Calculated properties

1. bare m-HfO2(-111) surface, F atom (in C4F5; bonded to C; F-C 1.30 Å; one of 2 alike) of reacted hexafluorobutadiene (split into C4F5 (on Hf and O) and F (on Hf)), surface coverage 0.76 nm⁻²: PBEsol ΔSCF on r2SCAN+rVV10 geometries (remark: not checked against measurements; other products may be lower) F 1s core-level shift vs. gas-phase C4F6 (F bonded to C, F–C bond length 1.31 Å) -1.12 eV
2. adsorbate-free Pt(111), F atom (in F5W; bonded to W; F-W 1.86 Å; one of 4 alike) of the adsorbed product of the step WF6 → WF5* + F*, surface coverage 0.94 nm⁻²: r2SCAN ΔSCF on r2SCAN+rVV10 geometries (remark: not checked against measurements; the program warned about the relaxation's electronic state; the product may have lower forms) ΔBE(F 1s) vs. F bonded to W in WF6(g) (adsorbate-free surface work function Φ added) -3.61 eV, F 1s BE shift, initial-state part (adsorbate-free surface WF added, reference: F bonded to W in gas-phase WF6) -0.93 eV, F 1s BE shift due to final-state effects, referenced to F bound to W in WF6 vapor (WF of the adsorbate-free surface added to the BE) -2.68 eV
3. (2×2)-O_hcp/Ru(0001) at θ_O = 0.25, F atom (bonded to Ti, and to Ru of the surface; one of 2 alike) of intact adsorbed TiF4, surface coverage 0.99 nm⁻²: RPBE ΔSCF on r2SCAN+rVV10 geometries (remark: not checked against measurements; a bond of the surface opens) ΔBE(F 1s) vs. F bonded to Ti in TiF4(g) (adsorbate-free surface work function Φ added) -3.93 eV
4. cubic calcium difluoride, complex of an Y dopant on a Ca site and a Ca-site vacancy, charge -1, atom: F with 3 Ca at 2.25 Å, 2.6 Å from the defect: PBEsol ΔSCF on r2SCAN geometries (remark: such values missed their lab check, which had only other elements) F 1s core-level binding energy shift from the defect-free crystal -1.15 eV
5. adsorbate-free Al(111), F atom (in F4W; bonded to W) of the adsorbed product of the step WF5* → WF4* + F* (earlier: WF6 dissociates at its bond to F), surface coverage 0.91 nm⁻²: r2SCAN ΔSCF on r2SCAN+rVV10 geometries (remark: not checked against measurements; not fully relaxed in its magnetic state; may be in another magnetic state; the product may have lower forms) ΔBE(F 1s) vs. F bonded to W in WF6(g) (adsorbate-free surface work function Φ added) -5.08 eV, F 1s BE shift, initial-state part (adsorbate-free surface WF added, reference: F bonded to W in gas-phase WF6) -1.62 eV, F 1s BE shift due to final-state effects, referenced to F bound to W in WF6 vapor (WF of the adsorbate-free surface added to the BE) -3.46 eV
6. hydroxylated α-Al2O3(0001) surface with 15.3 bridging OH groups per nm², F atom (in a molecule with no bond to the surface; bonded to Cl; accepting 2 H bonds from O; one of 2 alike) of intact adsorbed ClF3, surface coverage 0.73 nm⁻²: HSE06 ΔSCF on r2SCAN+rVV10 geometries (remark: not checked against measurements; less sure, as electrons probably drifted into a level that the hole pulls down) F 1s core-level shift vs. gas-phase ClF3 (F bonded to Cl, F–Cl bond length 1.71 Å) -2.92 eV
7. bare θ-TaN(0001), ending in Ta, F atom (bonded to 3 Ta of the surface; one of 2 alike) of reacted MoF6 (split into F4Mo (on Ta) and 2 × F (on Ta)), surface coverage 1.12 nm⁻²: PBEsol ΔSCF on r2SCAN+rVV10 geometries (remark: not checked against measurements; the surface is metastable, as it has a lower form; other products may be lower) ΔBE(F 1s) vs. F bonded to Mo in MoF6(g) (adsorbate-free surface work function Φ added) -2.03 eV
8. clean AlN(10-10) surface, F atom (bonded to C, and to Al of the surface; F-C 1.50 Å, F-surface Al 1.95 Å) of intact adsorbed hexafluoroacetylacetone (enol), surface coverage 1.08 nm⁻²: HSE06 ΔSCF on r2SCAN+rVV10 geometries (remark: not checked against measurements; at best metastable, as a reacted form is lower) F 1s binding energy shift relative to F bonded to C in gas-phase hexafluoroacetylacetone (1.32 Å from its heavy neighbor) -1.71 eV